crystal, system, method, remark, log10 of the equilibrium constant at 25 °C
equilibrium [TeO(OH)5]⁻ + C4H6O6 ⇌ [Te(C4H3O6)(OH)4]⁻ + 2 H2O in aqueous solution, "ligand, in any protonation state: L-tartrate", r2SCAN-D4/SMD//B3LYP-D4 with no outer waters, "not checked against measurements, and ωB97M-V/SMD's mean absolute error on binding constants is 9.3 log units", 10.3